DFT results

Sc2CuC2 (C2/m, No. 12) (-3% uniaxial strain parallel to [001]) was studied in DFT-HSE06, where its calculated Eg equals 0.00 eV.

Within DFT-HSE06, BaSrTiRuO6 (F-43m, No. 216) (+1.5% uniaxial strain parallel to [111]) is found to have a calculated Eg of 0.00 eV.

Within DFT-r2SCAN, CdMoF6 (R-3) (on the lattice of MgMoF6) (remark: doubtful: the run may have ended in a false, metastable or unconverged electronic or spin state) is found to have a calculated Eg of 0.00 eV.

4H-ZnSe (starting from P63mc structure 2) was studied in DFT-HSE06, where its calculated Eg equals 2.45 eV. Experiment gives ZnSe (F-43m) a band gap of 2.7 eV (bulk).